Task: estimate the DFT-r2SCAN result for Na3Cu2US6 (No. 12).
Answer: m(Cu) 0.20 μB and m(U) -0.12 μB

Q: What does DFT-r2SCAN give for Ce2CdN2Se2 (No. 137)?
A: The CBM effective mass is 17.00 m₀.

Task: estimate the r²SCAN+U result for La2MoO5 (No. 83).
Answer: elastic stiffness constant C16 12.2 GPa

Task: estimate the DFT-r2SCAN result for EuAl2Ge2 (No. 164).
Answer: electric field gradient V_zz at Eu -0.14 ×10²¹ V/m², electric field gradient asymmetry η at the europium nucleus 0.00, magnitude of the Eu quadrupole coupling constant 3.13 MHz, highest NQR transition frequency for Eu 0.939 MHz, electric field gradient V_zz at Al -0.04 ×10²¹ V/m² and electric field gradient asymmetry η at the aluminum nucleus 0.00

Task: estimate the DFT-r2SCAN result for Ag2SbTeS4 (C2/c).
Answer: E_form -0.05 eV per atom

Q: What does DFT-r2SCAN give for CsCl-type ScMg?
A: The mean net atomic charge of Sc from Bader analysis is 0.91 e and the mean net atomic charge of Mg from Bader analysis is -0.91 e.

Task: estimate the DFT-r2SCAN result for CoNi (I41/amd).
Answer: magnitude of the Ni quadrupole coupling constant 1.77 MHz and highest NQR transition frequency for Ni 0.884 MHz

Q: What does GW (G0W0@r²SCAN) give for lithium niobate-type magnesium titanate?
A: The calculated E_g is 5.67 eV.
In experiments on MgTiO3 (R-3), the band gap is 3.7 eV (298 K).

Q: What does DFT-r2SCAN give for Ti5Rh6Sn (No. 71)?
A: The volume scaling exponent of the magnetic moment is 0.88 and the bulk modulus −V(∂P/∂V) is 202 GPa.

Task: estimate the DFT-r2SCAN result for Y4Au3In (No. 123).
Answer: σ_abs/V for a small spherical nanoparticle in water at λ = 400–700 nm 22 μm²/μm³ and σ_abs/V for a small spherical nanoparticle in water at λ = 700–1350 nm 8.9 μm²/μm³

Q: What does DFT-r2SCAN give for PdAu2Sn6 (No. 12)?
A: The real permittivity ε′ at 633 nm is -8.8 and the imaginary dielectric function ε_2(633 nm) is 31.

Q: What does DFT-r2SCAN give for Fr2EuAgF6 (Fm-3m)?
A: The occupation n_4d per Ag atom is 9.9, the occupied Ag 4d band center relative to the valence band maximum is -0.97 eV, the occupation n_5d per Eu atom is 1.0, the occupied Eu 5d band center relative to the valence band maximum is -4.37 eV, the occupation n_4f per Eu atom is 6.2 and the occupied Eu 4f band center relative to the valence band maximum is -1.07 eV.

Q: What does DFT-r2SCAN give for Sc4Rh3Au (No. 123)?
A: The reflectance at a wavelength of 450 nm is 30 %, the reflectance at a wavelength of 550 nm is 42 %, the reflectance at a wavelength of 633 nm is 59 % and the reflectance at a wavelength of 650 nm is 61 %.

Q: What does DFT-r2SCAN give for PdCu5Ge2 (No. 55)?
A: The atomic volume is 12.8 Å³ per atom.

Task: estimate the r²SCAN+rVV10 result for SrSmCuTe3 (No. 63).
Answer: energy offset between the first and second valence bands 0.00 eV

Q: What does DFT-r2SCAN give for titanium monosilicide (No. 63)?
A: The L* value is 75, the color coordinate a* is 0.00, the CIELAB b* is 2 and the CIELAB chroma C* is 2.

Task: estimate the r²SCAN+rVV10 result for Pu2Cl5 (No. 15).
Answer: saturation magnetization 0.73 T

Q: What does DFT-r2SCAN give for Mn8Sn2B3 (No. 59)?
A: The atomic volume is 12.9 Å³ per atom.

Q: What does r²SCAN+rVV10 shifted to the HSE06 gap give for C15H13NO (Cc)?
A: The refractive index in the long-wavelength limit is 1.86, the optical dielectric constant is 3.46, the real part of the complex refractive index at 589 nm is 1.94, the birefringence Δn at long wavelengths is 0.360, the birefringence Δn at 589 nm is 0.449 and the ν_d is 14.

Task: estimate the r²SCAN+rVV10 result for Y2ThUAs4 (No. 10).
Answer: Fermi-level DOS including spin-orbit effects 0.31 per eV per atom

Task: estimate the r²SCAN+rVV10 result for C14H18N4O12Zn (No. 2).
Answer: electric field gradient V_zz at Zn -4.52 ×10²¹ V/m², electric field gradient asymmetry η at the zinc nucleus 0.43, magnitude of the Zn quadrupole coupling constant 13.3 MHz and highest NQR transition frequency for Zn 3.86 MHz

Q: What does DFT-HSE06 give for Li2BeF4 (R-3)?
A: The calculated E_g^dir is 10.05 eV and the calculated band gap including spin-orbit coupling is 10.04 eV.

Q: What does DFT-r2SCAN give for NaSr2OsO6 (No. 14)?
A: The electric field gradient V_zz at Na is 0.58 ×10²¹ V/m², the electric field gradient asymmetry η at the sodium nucleus is 0.45, the magnitude of the Na quadrupole coupling constant is 1.46 MHz, the highest NQR transition frequency for Na is 0.755 MHz, the electric field gradient V_zz at Sr is -3.81 ×10²¹ V/m² and the electric field gradient asymmetry η at the strontium nucleus is 0.43.

Q: What does r²SCAN+U give for RbNaNpF6 (No. 163)?
A: The Np-projected spin moment magnitude from a calculation with spin-orbit coupling is 2.45 μB and the total spin magnetization with SOC is 2.87 μB per formula unit.